Calculated properties

Q: What does r2SCAN+SOC give for Cu2AgMo [Pmm2]?
A: The DOS near E_F (about ±0.2 eV) is 0.703 states/eV per atom and the average electron speed at the Fermi level is 3.070 10⁵ m/s.